Calculated properties

crystal	space group	theory	result
SrMnAl4	Pmma	DFT-r2SCAN	mean Bader basin volume V_Bader of Sr 19.5 Å^3; mean Bader basin volume V_Bader of Mn 27.6 Å^3; mean Bader basin volume V_Bader of Al 17.9 Å^3
La3Ge5	P-62c	DFT-r2SCAN	mean Bader basin volume V_Bader of La 23.7 Å^3; mean Bader basin volume V_Bader of Ge 25.5 Å^3
gadolinium pyrogermanate	P-1	DFT-r2SCAN	mean Bader basin volume V_Bader of Gd 14.4 Å^3; mean Bader basin volume V_Bader of Ge 7.8 Å^3; mean Bader basin volume V_Bader of O 14.3 Å^3
Sc4RhPt2Ag	R-3m	DFT-r2SCAN	mean Bader basin volume V_Bader of Sc 10.5 Å^3; mean Bader basin volume V_Bader of Rh 23.4 Å^3; mean Bader basin volume V_Bader of Pt 27.7 Å^3; mean Bader basin volume V_Bader of Ag 22.3 Å^3
BaAu6In4	P-6	DFT-r2SCAN	mean Bader basin volume V_Bader of Ba 26.5 Å^3; mean Bader basin volume V_Bader of Au 23.9 Å^3; mean Bader basin volume V_Bader of In 19.2 Å^3
Sr2MgReO6	C2/m	DFT-r2SCAN	mean Bader basin volume V_Bader of Sr 15.8 Å^3; mean Bader basin volume V_Bader of Mg 4.4 Å^3; mean Bader basin volume V_Bader of Re 9.0 Å^3; mean Bader basin volume V_Bader of O 12.9 Å^3
KSmPdO3	C2/m	DFT-r2SCAN	mean Bader basin volume V_Bader of K 18.6 Å^3; mean Bader basin volume V_Bader of Sm 15.4 Å^3; mean Bader basin volume V_Bader of Pd 17.0 Å^3; mean Bader basin volume V_Bader of O 13.6 Å^3
Sc8Cu2Ag	C2/m	DFT-r2SCAN	mean Bader basin volume V_Bader of Sc 17.8 Å^3; mean Bader basin volume V_Bader of Cu 25.2 Å^3; mean Bader basin volume V_Bader of Ag 33.2 Å^3
AuAlTe2	P-1	r2SCAN+rVV10	mean Bader basin volume V_Bader of Au 25.9 Å^3; mean Bader basin volume V_Bader of Al 7.0 Å^3; mean Bader basin volume V_Bader of Te 41.4 Å^3
Cu2HfSn	P6_3/mmc	DFT-r2SCAN	mean Bader basin volume V_Bader of Cu 14.9 Å^3; mean Bader basin volume V_Bader of Hf 14.8 Å^3; mean Bader basin volume V_Bader of Sn 21.7 Å^3
Sr2InPuO6	P21/c	r2SCAN+U	mean Bader basin volume V_Bader of Sr 16.7 Å^3; mean Bader basin volume V_Bader of In 11.6 Å^3; mean Bader basin volume V_Bader of Pu 14.4 Å^3; mean Bader basin volume V_Bader of O 14.4 Å^3
MgMnSc2O6	R-3	r2SCAN+U	mean Bader basin volume V_Bader of Mg 4.5 Å^3; mean Bader basin volume V_Bader of Mn 6.5 Å^3; mean Bader basin volume V_Bader of Sc 8.9 Å^3; mean Bader basin volume V_Bader of O 12.8 Å^3
Y4TeSe3	Pm-3m	r2SCAN+rVV10	mean Bader basin volume V_Bader of Y 16.5 Å^3; mean Bader basin volume V_Bader of Te 37.0 Å^3; mean Bader basin volume V_Bader of Se 32.5 Å^3
Sc4Ru2CuIn	R-3m	DFT-r2SCAN	mean Bader basin volume V_Bader of Sc 10.9 Å^3; mean Bader basin volume V_Bader of Ru 27.2 Å^3; mean Bader basin volume V_Bader of Cu 19.6 Å^3; mean Bader basin volume V_Bader of In 24.5 Å^3
K3CeSc3Se8	R-3m	r2SCAN+rVV10	mean Bader basin volume V_Bader of K 21.5 Å^3; mean Bader basin volume V_Bader of Ce 19.1 Å^3; mean Bader basin volume V_Bader of Sc 10.9 Å^3; mean Bader basin volume V_Bader of Se 37.2 Å^3
Chevrel phase NpMo6Se8	R-3	DFT-r2SCAN	mean Bader basin volume V_Bader of Np 22.4 Å^3; mean Bader basin volume V_Bader of Mo 14.2 Å^3; mean Bader basin volume V_Bader of Se 25.7 Å^3
Bi2MgS4	Fd-3m	r2SCAN+rVV10	mean Bader basin volume V_Bader of Bi 21.3 Å^3; mean Bader basin volume V_Bader of Mg 6.8 Å^3; mean Bader basin volume V_Bader of S 32.9 Å^3
CsDyS2	R-3m	r2SCAN+rVV10	mean Bader basin volume V_Bader of Cs 34.7 Å^3; mean Bader basin volume V_Bader of Dy 15.9 Å^3; mean Bader basin volume V_Bader of S 31.7 Å^3
CsMnF4·2H2O	C2/c	r2SCAN+U	mean Bader basin volume V_Bader of Cs 35.6 Å^3; mean Bader basin volume V_Bader of Mn 7.8 Å^3; mean Bader basin volume V_Bader of O 18.5 Å^3; mean Bader basin volume V_Bader of H 1.6 Å^3; mean Bader basin volume V_Bader of F 16.2 Å^3
Na2WS4	I-42m	r2SCAN+rVV10	mean Bader basin volume V_Bader of Na 10.2 Å^3; mean Bader basin volume V_Bader of W 14.5 Å^3; mean Bader basin volume V_Bader of S 34.8 Å^3
LaCuTe2	P-421m	r2SCAN+rVV10	mean Bader basin volume V_Bader of Cu 19.5 Å^3; mean Bader basin volume V_Bader of La 23.3 Å^3; mean Bader basin volume V_Bader of Te 42.4 Å^3
V6GaAl	Amm2	DFT-r2SCAN	mean Bader basin volume V_Bader of V 12.9 Å^3; mean Bader basin volume V_Bader of Ga 17.4 Å^3; mean Bader basin volume V_Bader of Al 14.8 Å^3
Sr2AlUO6	Fm-3m	r2SCAN+U	mean Bader basin volume V_Bader of Sr 16.6 Å^3; mean Bader basin volume V_Bader of Al 3.2 Å^3; mean Bader basin volume V_Bader of U 14.3 Å^3; mean Bader basin volume V_Bader of O 13.5 Å^3
Rb2CuMnCl5	Cmc21	r2SCAN+U+rVV10	mean Bader basin volume V_Bader of Rb 26.4 Å^3; mean Bader basin volume V_Bader of Cu 16.2 Å^3; mean Bader basin volume V_Bader of Mn 11.7 Å^3; mean Bader basin volume V_Bader of Cl 30.8 Å^3